We ran r²SCAN+U on MgNiP2O7 (P2_1, No. 4) and found that its maximum longitudinal piezoelectric stress coefficient is 0.39 C/m2, its largest d33 over all crystal orientations is 3.6 pC/N, its maximum shear-mode piezoelectric charge coefficient is 9.7 pC/N, its hydrostatic piezoelectric charge coefficient is 3.7 pC/N, its algebraically smallest principal piezoelectric strain constant under a polar-axis field is 0.5 pC/N and its largest thin-film transverse piezoelectric coefficient e31,f is 0.40 C/m2.
When barium orthotitanate (Fmm2, No. 42) is calculated with PBEsol, the maximum longitudinal piezoelectric stress coefficient is 9.16 C/m2, the maximum piezoelectric voltage constant g33 is 40.9 mV m/N, the hydrostatic piezoelectric charge coefficient is 44.3 pC/N, the maximum thickness-extensional electromechanical coupling k_t² is 29.3 %, the algebraically smallest principal piezoelectric strain constant under a polar-axis field is -27.4 pC/N and the largest squared coupling factor of the thickness-shear mode is 43.6 %.
When MgAl3GeN5 (P2_1, No. 4) is calculated with r2SCAN, the maximum longitudinal piezoelectric stress coefficient is 1.34 C/m2, the largest d33 over all crystal orientations is 5.0 pC/N, the maximum piezoelectric voltage constant g33 is 56.0 mV m/N, the maximum shear-mode piezoelectric charge coefficient is 6.4 pC/N, the hydrostatic piezoelectric charge coefficient is 0.6 pC/N and the maximum thickness-extensional electromechanical coupling k_t² is 5.9 %.
We ran r2SCAN on La2Ti2O7 (P21) and found that its maximum longitudinal piezoelectric stress coefficient is 4.34 C/m2, its largest d33 over all crystal orientations is 22.5 pC/N, its maximum piezoelectric voltage constant g33 is 40.5 mV m/N, its maximum shear-mode piezoelectric charge coefficient is 22.1 pC/N, its hydrostatic piezoelectric charge coefficient is 12.6 pC/N and its maximum thickness-extensional electromechanical coupling k_t² is 14.9 %.
When MgMnS2 (Pmn21) is calculated with r²SCAN+rVV10, the maximum longitudinal piezoelectric stress coefficient is 0.08 C/m2, the largest d33 over all crystal orientations is 6.4 pC/N, the maximum shear-mode piezoelectric charge coefficient is 7.8 pC/N, the hydrostatic piezoelectric charge coefficient is 1.7 pC/N, the algebraically smallest principal piezoelectric strain constant under a polar-axis field is -3.1 pC/N and the largest thin-film transverse piezoelectric coefficient e31,f is 0.21 C/m2.
When SrHgSiS4 (Pnn2) is calculated with r²SCAN+rVV10, the maximum longitudinal piezoelectric stress coefficient is 0.19 C/m2, the largest d33 over all crystal orientations is 4.0 pC/N, the maximum piezoelectric voltage constant g33 is 29.7 mV m/N, the maximum shear-mode piezoelectric charge coefficient is 8.3 pC/N, the hydrostatic piezoelectric charge coefficient is 0.6 pC/N and the maximum thickness-extensional electromechanical coupling k_t² is 0.4 %.
When Na2MgCrO4 (Pc, No. 7) is calculated with r²SCAN+U, the maximum longitudinal piezoelectric stress coefficient is 1.03 C/m2, the largest d33 over all crystal orientations is 24.7 pC/N, the maximum shear-mode piezoelectric charge coefficient is 32.8 pC/N, the hydrostatic piezoelectric charge coefficient is 6.1 pC/N and the largest thin-film transverse piezoelectric coefficient e31,f is 1.26 C/m2.